Calculated properties

1. Cs2K2CdAsP (space group #166), ordered, space group R-3m, 100% unlike pairs: HSE06 energy relative to the R3m order -0.064 meV/atom
2. TaTi3V6W2 (space group #166), ordered, space group R-3m, 50% unlike pairs: N12 (remark: doubtful: it includes the strain energy of another functional's geometry) energy relative to the R3m order 0.358 meV/atom
3. KNa2Au3AsP (space group #1): r2SCAN0 (remark: doubtful: it includes the strain energy of another functional's geometry) energy relative to the R3m order 0.850 meV/atom
4. ordered InAs0.5Sb0.5 (space group #46): PBEsol energy relative to the R3m order -1.857 meV/atom
5. Be3ZnTe3S (space group #160), ordered, space group Cm, 50% unlike pairs: PBEsol+D3(BJ) (remark: doubtful: it includes the strain energy of another functional's geometry) energy relative to the R3m order 0.003 meV/atom
6. BeZn3TeS3 (space group #44), ordered, space group Cm, 42% unlike pairs: mBEEF (remark: doubtful: it includes the strain energy of another functional's geometry) energy relative to the R3m order 8.771 meV/atom
7. SrLaAsSe (space group #11): PET-MAD-S 1.6+D3(BJ) (machine-learned potential) energy relative to the R3m order -1.247 meV/atom
8. Au2InSn (space group #6), ordered, space group Pm, 100% unlike pairs: PET-OMat-S (machine-learned potential) energy relative to the R3m order 9.272 meV/atom
9. Rb3TaSeTe3 (space group #8), ordered, space group Cm, 47% unlike pairs: HSE06 (remark: doubtful: the cells may differ in a second way, such as a distortion that only some of them made, so their differences needn't come from the stated change) energy relative to the R3m order 3.289 meV/atom
10. ordered Hg0.5Zn0.5Se (space group #46): Stillinger-Weber (force field) energy relative to the R3m order -3.390 meV/atom
11. Ca3Ni7SiGe (space group #166), ordered, space group R-3m, 100% unlike pairs: HISS (remark: doubtful: it includes the strain energy of another functional's geometry) energy relative to the R3m order 0.018 meV/atom